DFT results

Calculations on N(O)-N(O) in Ga1 In1 O4 Zn1 in P2/m, no. 10 (Ga and Zn ordered in rows, charge -1, C1 symmetry, atom: the defect's N with the longer distance to its nearest Ga, with 2 Ga and 2 Zn as neighbours) with r²SCAN yield a single-atom (Einstein) wavenumber (stiffest axis, with all other atoms held) of 649 cm-1, a single-atom (Einstein) wavenumber (middle axis, with all other atoms held) of 567 cm-1 and a single-atom (Einstein) wavenumber (softest axis, with all other atoms held) of 362 cm-1.
Calculations on Cuᵢ in quartz (SiO₂) in P3₂21, no. 154 (total spin moment of 1 μB in the 0 charge state and 0 μB in the -1 charge state, with a metastable structure in the 0 charge state) with r²SCAN (remark: one charge is never the lowest (negative U); this method missed its lab check) yield a transition level above valence band (0/-1) of 3.00 eV and a transition level below conduction band (0/-1) of 3.61 eV.